HSE run on ordered crystalline ZnGaInO4, lithium diffusing interstitially, singly positive finished: energy barrier for migration along [0 1 0] = 0.31 eV
r²SCAN+rVV10 with HSE06 band edges run on InSiSe3 (space group P-31m, trigonal), phosphorus-on-selenium substitution finished: unpaired electron count at charge +1 = 0.00, unpaired electron count at charge 0 = 1, unpaired electron count at charge -1 = 0.00